Compound; Symmetry; Case; Functional; Result
Al3Ir; #194; isolated [10-10] nanowire with a diameter of 0.92 nm, made, modeled as a periodic Al24Ir8 cell of 32 atoms; r²SCAN; "broken-bond fraction of the ideal bulk-truncated structure (bulk bonds ≤ 3.06 Å) 25 %; fraction of undercoordinated atoms in the ideal bulk-cut structure 75 %"
NiSi; #62; isolated [010] nanowire with a diameter of 2.04 nm, made, modeled as a periodic Ni46Si46 cell of 92 atoms; r²SCAN; "broken-bond fraction of the ideal bulk-truncated structure (bulk bonds ≤ 2.72 Å) 12 %; fraction of undercoordinated atoms in the ideal bulk-cut structure 35 %"
TiSi; #62; isolated [001] nanowire with a diameter of 1.06 nm, made, modeled as a periodic Ti15Si15 cell of 30 atoms; r²SCAN; "broken-bond fraction of the ideal bulk-truncated structure (bulk bonds ≤ 3.08 Å) 22 %; fraction of undercoordinated atoms in the ideal bulk-cut structure 73 %"